DFT results

compound	space group	theory	electrons' distance to the next band at their edge [eV]	holes' least distance to the next band, among the states near their edge [eV]	hole mass in the lightest direction [mₑ]	hole mass in the heaviest direction [mₑ]	distance from the holes' edge to the other spin's [eV]	holes' distance to the next band at their edge [eV]
CdGeN2	Pna21, #33	r²SCAN+rVV10	3.04	0.00	0.89	3.59	0.00	0.00